Computed values

PBEsol gives a (100)-oriented surface of RhAl8 (I4/mmm, No. 139) (4.2 Å film) (remark: doubtful) a density of states within about 0.2 eV of the Fermi level of 0.614 states/eV per atom. r2SCAN gives Zn substituting for Ru in hcp Ru (P63/mmc) (1 in 36) a density of states within about 0.4 eV of the Fermi level of 0.801 states/eV per atom. HISS gives a (11-20)-oriented surface of IrRhCoNi (R3m, No. 160) (7.9 Å film) a net moment of 1.28 μB per atom. PBEsol predicts that the (11-20) surface of millerite (NiS) (R3m) (14.1 Å film) has a surface energy of 0.80 J/m². PBEsol predicts that the (010) surface of KNaC2 (Pnma) (10.9 Å film) has an ionization potential of 4.62 eV. PBEsol gives V5Sn (Cmmm, No. 65) a lowest optical phonon at the zone centre (negative if imaginary) of 126.2 cm⁻¹. r2SCAN+rVV10 gives Mg substituting for In in Ag5ZnIn (P4/mmm) (1 in 4) a density of states within about 0.4 eV of the Fermi level of 0.301 states/eV per atom. GAM gives a (110) film of ScAuAg (about 7 Å thick) a work function of 3.98 eV. r2SCAN gives Al8AsP3Sb4 (R-3m) a density of 4.556 g/cm³, a mean distance to the nearest neighbour of 2.636 Å, a lattice constant a of 7.457 Å, a lattice constant c of 19.77 Å, a mean distance from As to its 6 nearest neighbours of 2.601 Å and a mean distance from P to its 6 nearest neighbours of 2.553 Å. r2SCAN+D3(BJ) predicts that a 2D slab of ordered BiSbS0.5Te2.5 (Cm, No. 8) (1 layer) has a hole mass (harmonic mean over directions) of 0.457 m_e. AM05 predicts that Ag substituting for Sn in alpha-SnO (P4/nmm) (1 in 16) (remark: doubtful: it includes the strain energy of another functional's geometry) has a substitution energy of 2.27 eV. PBEsol gives a (001)-oriented surface of Tl2ReCl2Br4 (C2/m, No. 12) (5.9 Å film) (remark: not the ground state) a surface energy of 0.05 J/m². HSE06 predicts that a neutral As-on-Ga antisite (site 2 of 3) in In4Ga3PAs6 (P1, No. 1) (28-atom cell) has a calculated widest gap near the Fermi level of 0.344 eV and a calculated gap between filled and empty levels of 0.344 eV. r2SCAN gives the (110) surface of GaGe2Bi (I-42d) (10.6 Å film) a surface energy of 0.68 J/m². HSE06 predicts that a (100)-oriented surface of MgPt2Ni (I4/mmm, No. 139) (7.8 Å film) has a calculated band gap of 0.00 eV. PBEsol gives a 2D slab of ordered PtS1.5Se0.5 an ionization potential of 6.06 eV. vdW-DF-C09 gives Ti4BiSb3 (R3, No. 146) a density of states within about 0.4 eV of the Fermi level of 0.655 states/eV per atom. PBEsol+SOC gives Re substituting for Mg in chalcopyrite MgSiP2 (10% Re) a net spin moment of the cell of 0.976 μB, a largest spin moment on one atom of 0.390 μB and a largest orbital moment on one atom, in size of 0.004 μB. r2SCAN+rVV10 predicts that a neutral Fe vacancy in K2FeGeTe4 (I-42m, No. 121) (32-atom cell, from the pure elements) has a defect formation energy of 0.68 eV. HSE06 predicts that a (010)-oriented surface of MnFe4PtNi2 (Cm, No. 8) (4.1 Å film) has a calculated band gap of 0.00 eV. HSE06 predicts that Zr2Te (C2/m, No. 12) has a density of states within about 0.4 eV of the Fermi level of 0.542 states/eV per atom. r2SCAN gives Ba2SrAl2SnO9 (P-3m1) a density of states within about 0.4 eV of the Fermi level of 0.704 states/eV per atom and an energy of mixing from Sr3Al2SnO9 and Ba3Al2SnO9 in the P-3m1 structure of 2.227 meV/atom. r2SCAN predicts that Sn substituting for In (site 2 of 2) in ordered In1.5Al1.5BN4 (Cmm2, No. 35) (1 in 6) has a lattice constant a of 6.185 Å, a lattice constant b of 6.268 Å, a lattice constant c of 8.903 Å, a mean distance from the doped site to its 4 nearest neighbours of 2.073 Å and a change in volume per atom of 0.116 %. PET-OMat-S+D3(BJ) (machine-learned potential) gives a neutral Sb vacancy (next to 1 Se and 5 Te) in a sheet of Sb6SeTe8 (30-atom cell, from the pure elements) a defect formation energy of 1.46 eV. HSE06 predicts that the (11-20) surface of Ta4SnC2P (P-6m2) (8.1 Å film) (remark: doubtful: it includes the strain energy of another functional's geometry) has a surface energy of 2.49 J/m². OFR2 predicts that a neutral Mo vacancy in ZrWMo2S8 (P-6m2, No. 187) (36-atom cell) has a density of states within about 0.4 eV of the Fermi level of 0.179 states/eV per atom. HSE06 gives neutral interstitial Si in Y3AuAl3Si2 (P31m, No. 157) (27-atom cell, from the pure elements) (remark: doubtful: it includes the strain energy of another functional's geometry) a defect formation energy of 3.09 eV. PET-OMat-S (machine-learned potential) predicts that a (0001)-oriented surface of Nb2Co3Zn2 (R-3m, No. 166) (6.3 Å film) has a surface energy of 1.06 J/m². LDA gives Se substituting for B in Pt3B (P6322) (1 in 6) a density of states within about 0.4 eV of the Fermi level of 0.505 states/eV per atom. HSE06 gives a (11-20)-oriented surface of YAgSe2 (P-3m1, No. 164) (8.0 Å film) a surface energy of 0.54 J/m². LDA gives a (010)-oriented surface of Y6C2N (C2/m, No. 12) (3.5 Å film) (remark: doubtful) a work function of 1.79 eV. HSE06 predicts that Mg3Y2CuAu (Amm2) has a calculated band gap of 0.00 eV.